First-principles data

mBEEF predicts that PtZn₄Co₄ (space group Cm) has a net magnetic moment of 0.69 μB/atom.

r2SCAN meta-GGA predicts that the (11-20) surface of Cd2Zn2S3Se (space group R3m) (8.0 Å film) has a surface energy of 0.42 J/m2.

r2SCANh predicts that Ag₂Cd₄Tl₂S₇Cl (space group P1) (middle pair) has a calculated widest gap near the Fermi level of 1.250 eV and a calculated gap between filled and empty levels of 1.250 eV.

r2SCAN+D3(BJ) predicts that the V_N× defect (site 4 of 6) in Hf₅ZrN₆ (space group Cm) (36-atom cell, from the pure elements) has a formation energy of 3.87 eV.

r2SCAN meta-GGA predicts that a (100)-cut slab of Rb₂NaMnF₆ (about 12 Å thick) has a largest spin moment on one atom of 3.431 μB.

DFT (PBEsol) predicts that the (100) surface of ReCr₂O₆ (space group P4₂/mnm) (9.0 Å film) has a largest spin moment on one atom of 2.261 μB.

SOGGA11 gives Zr₅Ta₃Co₂Ni₂ (space group Cm) (remark: doubtful: it includes the strain energy of another functional's geometry) an energy of mixing from Ta4CoNi and Zr4CoNi in the Cmme structure of 29.96 meV/atom.

HISS predicts that the Mn_Cu defect in alpha-CuI₂O₆ (1 in 4) (remark: doubtful) has a calculated widest gap near the Fermi level of 3.212 eV.